With PET-MAD-S 1.6+D3(BJ) (machine-learned potential), we obtain for AlSF in P3m1 a cell volume per atom of 19 Å³/atom.